DFT results

optB88-vdW//rev-vdW-DF2 gives CH3CH2C(O)CHCCHCHCH adsorbed on the Ru(0001) surface (remark: the same calculation in rev-vdW-DF2 missed its lab check) a formation energy (against CH4(g), H2O(g) and H2(g)) of 6.05 eV.
RPBE//rev-vdW-DF2 predicts that Mo(cyclo[C(CHCH3)CHCHCHCH]) adsorbed on Mo(110) (remark: the same calculation in rev-vdW-DF2 missed its lab check) has a formation energy (against Mo(s), CH4(g) and H2(g)) of 8.41 eV.
r2SCAN meta-GGA predicts that O_i in a-InGaZnO4 (quench rate 3 K/ps) (at a site where it rests at charge 0 as a peroxide ion, with O bonded to Ga at 2.04 Å, Zn at 2.13 Å, In at 2.27 Å, and O bonded to In at 2.16 Å, In at 2.20 Å, Fermi level at the conduction band minimum, against ½O2) (remark: a learned potential made the glass; not checked against measurements, and a related check on crystals missed; one site in one model) has a formation energy (charge -2) of -0.76 eV.
r2SCAN+rVV10//rev-vdW-DF2 predicts that RhCl adsorbed on Rh(111) precovered with 6.0 CO per nm² (1.01 nm² cell) (remark: the same calculation in rev-vdW-DF2 missed its lab check on clean surfaces; the slab's lower magnetic state isn't used) has a formation energy (against Rh(s), HCl(g) and H2(g)) of -0.11 eV and a change in adsorption energy from the clean surface (positive if weaker) of -0.21 eV.